Crystal, Symmetry, System, measured, Functional, Remark, Work function [eV]
Pt8PdAl2, C2/m, "(001) surface, 17.8 Å film", -, GGA-PBEsol, -, 5.0
(100)-oriented scandium nickel borocarbide surface, I4/mmm, thickness t = 6.7 Å, -, r²SCAN, -, 4.4
(112̄0)-oriented TaNb₂VN₄ surface, P6̄m2, thickness t = 5.8 Å, -, GGA-PBEsol, -, 4.1
(112̄0)-oriented CoAl₅ surface, P3̄m1, thickness t = 8.4 Å, -, optB88-vdW, -, 3.9
(101̄0)-oriented HfTiInN surface, P3̄m1, thickness t = 8.2 Å, -, r2SCAN+SOC, -, 3.9
(101̄1)-oriented AlB2-type yttrium disilicide surface, -, thickness t = 15.7 Å, YSi2 (phase not stated): work function = 3 eV, HSE06, -, 4.1
(0001)-oriented Fe₇Ni₂ surface, P3̄m1, thickness t = 21.9 Å, -, r²SCAN, -, 3.6
Ag5Al4, I4/mmm, "(110) surface, 12.3 Å film", -, GGA-PBEsol, -, 4.5
CaCo₄As₂, -, "(100) thin film, around 14 Å in thickness, indices relative to the ordered structure's axes, outermost As exchanged for P", -, HSE06, "doubtful: the cells may be in different spin or electronic states, so their differences needn't come from the stated change", 4.5
TaMn2B4, Immm, "(010) surface, 4.7 Å film", -, HSE06, doubtful, 4.9
Y8C4Bi, C2/m, "(110) surface, 3.5 Å film", -, GGA-PBEsol, -, 2.5
(110)-oriented Sr₄Cu₂Al₃ surface, C2/m, thickness t = 7.8 Å, -, HSE06, -, 2.5
IrAsTe, Pmn21, "(100) surface, 17.7 Å film", -, GGA-PBEsol, -, 4.9
(112̄0)-oriented YCo₂Zn surface, R3m, thickness t = 8.0 Å, -, GGA-PBEsol, -, 4.0
(001)-oriented Ti₂NbIn surface, Cmcm, thickness t = 7.1 Å, -, r2SCAN+SOC, -, 4.3
SrMg2Ag4, -, "(100) film, about 11 Å thick (on the ordered crystal's own axes), with Zn for the outermost Ag", -, LDA, -, 3.2